## In2FrCl3 [No. 139]
r2SCAN+SOC results
theoretical band gap E_g: 2.62 eV

## Hg3SSe2 [No. 15]
DFT (PBEsol) results
transverse sound velocity v_t of the polycrystalline aggregate: 1.164 km s⁻¹
Debye temperature derived from elastic moduli: 131.2 K

## Ga3PAs2 [No. 156]
DFT (r2SCAN) results
atomic volume: 21.9 Å³ per atom

## PbTiZn2O6 [No. 146]
hybrid DFT (HSE06) results
remark: without LO-TO splitting
highest optical phonon frequency at Γ: 708 cm-1